Calculated properties

Compound; Space group; System; Functional; Remark; Result; measured
Ga2LiSc; R-3m; -; PET-MAD-S 1.6 (machine-learned potential); -; lowest q = 0 optical phonon frequency ν_opt (minus sign if imaginary) 153.4 cm^-1; -
Sn3Si7; I-4m2; at 0.5 GPa; PET-OMAD-S (machine-learned potential); -; lowest q = 0 optical phonon frequency ν_opt (minus sign if imaginary) 31.92 cm^-1; -
MoPd2Au2; P-3m1; -; SevenNet-l3i5 (machine-learned potential); -; lowest q = 0 optical phonon frequency ν_opt (minus sign if imaginary) 23.05 cm^-1; -
Rb3CsSe2; P-4m2; on the lattice of CsRb3S2; DFT-HSE06; -; lowest q = 0 optical phonon frequency ν_opt (minus sign if imaginary) 52.57 cm^-1; -
CaO; P63/mmc; -; optB88-vdW; doubtful: the result may have an error that comes from the set-up or the analysis; lowest q = 0 optical phonon frequency ν_opt (minus sign if imaginary) 132.0 cm^-1; -
PtB; P63/mmc; -; SOGGA; -; lowest q = 0 optical phonon frequency ν_opt (minus sign if imaginary) 106.3 cm^-1; -
wurtzite BN; -; +2.25% shear strain between [1-100] and [11-20]; optPBE-vdW; -; lowest q = 0 optical phonon frequency ν_opt (minus sign if imaginary) 472.6 cm^-1; -
CaCs2H2F2; I4/mmm; at 1 GPa; PBE0+SOC; -; lowest q = 0 optical phonon frequency ν_opt (minus sign if imaginary) 52.47 cm^-1; -
TiHfSe2Te2; P-3m1; +0.5% uniaxial strain along [11-20]; HSE06+D3(BJ); -; lowest q = 0 optical phonon frequency ν_opt (minus sign if imaginary) 36.30 cm^-1; -
SnCd4Se5; I4/mmm; on the lattice of Cd4SnS5; PET-OMat-S (machine-learned potential); -; lowest q = 0 optical phonon frequency ν_opt (minus sign if imaginary) 28.99 cm^-1; -
GaPt2Zr; P63/mmc; -; DFT-r2SCAN; -; lowest q = 0 optical phonon frequency ν_opt (minus sign if imaginary) 62.63 cm^-1; -
InP; P42/mnm; -; DFT-PBEsol; -; lowest q = 0 optical phonon frequency ν_opt (minus sign if imaginary) 17.90 cm^-1; -
AuCu5; P-62m; -; DFT-PBEsol; -; lowest q = 0 optical phonon frequency ν_opt (minus sign if imaginary) 96.37 cm^-1; -
8H-ZnS; P63mc; -0.8% biaxial strain in the (11-20) plane; DFT-r2SCAN; -; "lowest q = 0 optical phonon frequency ν_opt (minus sign if imaginary) 33.52 cm^-1; ⟨ε∞⟩ 5.423; long-wavelength refractive index n∞ averaged over polarisation directions 2.329"; unstrained ZnS (phase not stated): electronic permittivity = 5, refractive index = 2.356 (298 K)
Y2In2Se; R-3m; -; DFT-PBEsol; -; "lowest q = 0 optical phonon frequency ν_opt (minus sign if imaginary) 106.2 cm^-1; basal-plane resistivity due to electron-phonon scattering at 300 K 37.87 μΩ cm; phonon-limited electrical resistivity ρc at 300 K 30.14 μΩ cm; electron-phonon mass enhancement parameter λ 0.255; electron mean free path at 300 K 11.63 nm"; -
CuAgYMg; F-43m; -; PET-OMat-S (machine-learned potential); -; lowest q = 0 optical phonon frequency ν_opt (minus sign if imaginary) 68.72 cm^-1; -
In4Se3S; R3m; -0.5% uniaxial strain along [11-20]; HSE06+D3(BJ); -; lowest q = 0 optical phonon frequency ν_opt (minus sign if imaginary) 22.51 cm^-1; -
Al2In2P3As; R3m; -; DFT-PBEsol; -; lowest q = 0 optical phonon frequency ν_opt (minus sign if imaginary) 39.12 cm^-1; -
D022 VPd3; I4/mmm; +2% biaxial strain in the (001) plane; MEAM (force field); -; lowest q = 0 optical phonon frequency ν_opt (minus sign if imaginary) 163.0 cm^-1; -
SnGeSi6; Pm; +2.25% shear strain between [100] and [001]; DFT (LDA); -; lowest q = 0 optical phonon frequency ν_opt (minus sign if imaginary) 52.11 cm^-1; -
SnCu2Sr; R-3m; -; MACE-MPA-0 (machine-learned potential); -; lowest q = 0 optical phonon frequency ν_opt (minus sign if imaginary) 50.65 cm^-1; -
MnScAgCl6; P312; -; DFT-PBEsol; -; lowest q = 0 optical phonon frequency ν_opt (minus sign if imaginary) 42.08 cm^-1; -
LaMn2Si2; I4/mmm; -; DFT-HSE06; doubtful; lowest q = 0 optical phonon frequency ν_opt (minus sign if imaginary) 137.4 cm^-1; -
Zn2HgCd3Te6; P3m1; at 0.5 GPa; DFT-PBEsol; -; lowest q = 0 optical phonon frequency ν_opt (minus sign if imaginary) 16.84 cm^-1; -